First-principles data

* the reaction Ru(cymene)* → Ru(cyclo[C(CH(CH3)2)CHCHC(CH2)CHCH])* + H* on Ru(0001), cymene: p-cymene: optB88-vdW//rev-vdW-DF2 (remark: the same calculation in rev-vdW-DF2 missed its lab check) energy barrier for the surface reaction from the adsorbed initial state 0.98 eV